First-principles data

| formula | space group | method | remark | formation energy from the elements [eV atom⁻¹] |
|---|---|---|---|---|
| LaNaO6Sn2 | I-42m | GGA-PBE | doubtful: it includes the strain energy of another functional's geometry | -2.0 |
| CrPtTe4 | P2/m | r²SCAN | doubtful: it includes the strain energy of another functional's geometry | -0.4 |
| In2O9Ti3V | C2/m | PBE+U | - | -2.8 |
| CoPd3Si8 | R-3m | GGA-PBE | - | -0.3 |